Crystal & Space group & System & Theory & Result \\
\hline
Mg3BeGe4P8 & C2, No. 5 & - & DFT (LDA) & formation energy -0.26 eV per atom \\
ScHfIr2(1 0 0) surface & I4/mmm, No. 139 & slab thickness = 4.4 Å & DFT (r2SCAN) & mean nearest-neighbour distance 2.708 Å; slab thickness d between the centres of the outermost atoms 2.516 Å; smallest interatomic separation 2.706 Å \\
NbTi3O8 & Cm, No. 8 & neutral point defect Va_O (site 3 of 8), 36-site supercell, all Δμ = 0 relative to the elemental phases & DFT (r2SCAN) & formation energy E_f 5.59 eV \\
CaPdCuGa2(1 0 0) surface & I-4m2, No. 119 & slab thickness = 8.5 Å & HISS & calculated E_gap 0.00 eV \\